* gaseous NiCl2(tmeda)⁺, quartet, cation of: dichloro(tetramethylethylenediamine)nickel: r2SCAN-D4//ωB97X-D3(BJ) (remark: a ground state's spin is unsure) doublet-state electronic energy with respect to the quartet state 0.16 eV